Calculated properties

Formula & Symmetry & Method & Remark & Result \\
\hline
Sb2PS2 & C2/m & r²SCAN+D3(BJ) & - & ρ$_{calc}$ 4.794 g/cm3; ⟨d$_{NN}$⟩ 2.412 Å; lattice parameter along the a axis 10.67 Å; length of lattice vector b 3.884 Å; lattice parameter c 12.39 Å; lattice angle β of the conventional cell 114.0 deg \\
CdZn$_{3}$TeSe$_{3}$ & Pm, monoclinic & DFT (r2SCAN) & - & ΔH$_{f}$ -0.73 eV/atom \\
Y$_{6}$AlGaSe$_{4}$ & C2/m, monoclinic & DFT (r2SCAN) & - & cell volume per atom 24.9 Å^3/atom \\
ordered KSe$_{0.75}$S$_{0.25}$ & P3m1, trigonal & DFT (PBEsol) & doubtful & mean electronic dielectric constant ε$_{∞}$ 4.133; n$_{avg}$ (long-wavelength limit, mean over directions) 2.033 \\